| Compound | System | Functional | Deformation energy of the surface [eV] | Deformation energy of the adsorbate [eV] | Interaction energy of the deformed adsorbate and surface [eV] | Nonlocal dispersion term of the adsorption energy [eV] | Zero-point energy change on adsorption [eV] | Highest harmonic wavenumber of the adsorbate [cm-1] |
|---|---|---|---|---|---|---|---|---|
| SiCl$_{4}$ on hydroxylated monoclinic ZrO$_{2}$(001) with 7.5 bridging OH per nm² | associative (non-dissociative) adsorption at 0.93 nm⁻² | r2SCAN+rVV10 | 1.52 | 3.10 | -6.27 | -0.56 | 0.03 | 888 |